formula, symmetry, case, functional, electronic density of states near the Fermi level (within about 0.2 eV) [states/eV per atom], strain-induced change in total energy [meV per atom], mean biaxial stress (tension positive) [GPa]
NiAgCu5, R3m, +1% (0001) biaxial strain, PBEsol, 0.447, 2.270, 2.853